When neutral V_{Ni} in Hf₂NiRuSb₂ (I4̄2d) (Ni-rich conditions) is calculated with r2SCAN meta-GGA, the defect formation energy is 1.88 eV.
When KMo₄C₁₄S₈ (P3) is calculated with r2SCAN+rVV10, the volume is 15.7 Å³ per atom.
When AuTaO₂F₂ (Cmmm) is calculated with r2SCAN meta-GGA, the volume is 15.8 Å³ per atom.
We ran r2SCAN meta-GGA on Mg₃BiN (P6₃/mmc) and found that its energy of the cheapest swap of two unlike atoms is 5.52 eV.